Simulation summary

optB88-vdW//rev-vdW-DF2 run on N2H4(ads) → NH2NH(ads) + H(ads) on Mo(110) at a C6H6 precoverage of 1.7 nm⁻², surface cell area 1.75 nm² (remark: the same calculation in rev-vdW-DF2 missed its lab check on clean surfaces' barriers) finished: activation energy (Ea) relative to the adsorbed reactant state = 0.54 eV, transition-state energy relative to the separately adsorbed products = 1.85 eV
RPBE//rev-vdW-DF2 run on dissociation of adsorbed Si2Cl6 into 2 SiCl3* on the Si-terminated (111) surface of C54-TiSi2 precovered with 8.8 CH3 nm⁻², surface cell area 1.36 nm² (remark: the surface itself rearranges; the layer rearranges into a higher form than its reference, and a lower one may exist; may include a further rebuilding of the surface; only an estimate, as no saddle converged; the reactant is unbound in this method, so this means little) finished: activation energy (Ea) relative to the adsorbed reactant state = 6.94 eV